Task: estimate the hybrid DFT (HSE06) result for the complex formed by zinc incorporated on the tin sublattice and aluminum incorporated on the tin sublattice in rutile tin dioxide (remark: the host may rearrange around Al_Sn–Zn_Sn(-1)).
Answer: binding energy Eb (positive means attraction) for Fermi level in the middle of the gap 0.32 eV

Task: estimate the r2SCAN with HSE06 band edges result for the chlorine vacancy in cubic antiperovskite Na3OCl.
Answer: 300 K emission peak width (FWHM) for capture of a VBM hole by the 0 charge state 0.59 eV

Q: What does r2SCAN+rVV10 give for the (-111) surface plane of tellurium dioxide (TeO2) [P-1] (terminated by O over O and TeO2, from the bulk band edges)?
A: The conduction band minimum below the vacuum level is 3.00 eV.

Q: What does r2SCAN+rVV10 with HSE06 band edges give for Re on W's site in WMoS4 [P-6m2]?
A: The zero-phonon transition energy for hole capture by the q = 0 defect is 1.09 eV, the Franck-Condon shift dFC for capture of a hole by a center of charge 0 is 0.20 eV, the mean phonon energy ħω for hole capture at q = 0 is 20 meV, the lower bound on the Huang–Rhys factor S for hole capture in charge state 0 is 9.7, the classical activation energy for non-radiative capture of a hole by the defect with charge 0 is 1.03 eV and the peak photon energy emitted if hole capture by the 0 charge state is radiative is 0.90 eV.